First-principles data

Task: estimate the r2SCAN meta-GGA result for cubic Ni-Ti-Sn compound Ni₂TiSn (Fm3̄m).
Answer: shear modulus of elasticity 46.2 GPa, Young modulus 127 GPa, Poisson's ratio 0.38, volumetric mass density 8.45 g/cc, hydrostatic bulk modulus 173 GPa and AU 2.8
Experimentally, Ni2TiSn (Fm-3m) has a density of 8.35 g/cm³ (AlCu2Mn type, powder, X-ray density).

Task: estimate the r2SCAN meta-GGA result for tetragonal Mo-Zn-Al compound MoZnAl₂ (I4/mmm).
Answer: shear modulus of elasticity 114 GPa, Young modulus 274 GPa, Poisson's ratio 0.20, volumetric mass density 6.11 g/cc, hydrostatic bulk modulus 154 GPa and AU 0.67

Task: estimate the r2SCAN meta-GGA result for cubic ordered Cu₂In₀.₅Al₀.₅ (F4̄3m).
Answer: shear modulus of elasticity 62.4 GPa, Young modulus 162 GPa, Poisson's ratio 0.30, volumetric mass density 8.01 g/cc, hydrostatic bulk modulus 132 GPa and AU 0.08

Q: What does r2SCAN meta-GGA give for Mg2Mn12P7 (P-6)?
A: The shear modulus of elasticity is 69.4 GPa, the Young modulus is 169 GPa, the Poisson's ratio is 0.22, the volumetric mass density is 5.50 g/cc, the hydrostatic bulk modulus is 99.6 GPa and the AU is 0.08.

Q: What does r²SCAN+rVV10 give for tetragonal CaAl₂Cl₈ (calcium aluminum chloride) (I4₁/acd)?
A: The shear modulus of elasticity is 3.0 GPa, the Young modulus is 8.4 GPa, the Poisson's ratio is 0.41, the volumetric mass density is 2.03 g/cc, the hydrostatic bulk modulus is 15.5 GPa and the AU is 1.1.

Q: What does r2SCAN meta-GGA give for tetragonal Mo₂Si (molybdenum silicide) (I4/mcm)?
A: The shear modulus of elasticity is 129 GPa, the Young modulus is 332 GPa, the Poisson's ratio is 0.29, the volumetric mass density is 8.44 g/cc, the hydrostatic bulk modulus is 259 GPa and the AU is 0.12.

Q: What does r2SCAN meta-GGA give for monoclinic HgCd₅O₆ (mercury cadmium oxide) (C2/m)?
A: The shear modulus of elasticity is 37.4 GPa, the Young modulus is 103 GPa, the Poisson's ratio is 0.38, the volumetric mass density is 8.97 g/cc, the hydrostatic bulk modulus is 145 GPa and the AU is 0.54.

Task: estimate the r²SCAN+rVV10 result for monoclinic Ca₂AgBiSe₄ (calcium silver bismuth selenide) (P2/m).
Answer: shear modulus of elasticity 28.1 GPa, Young modulus 72.8 GPa, Poisson's ratio 0.29, volumetric mass density 5.83 g/cc, hydrostatic bulk modulus 58.6 GPa and AU 0.42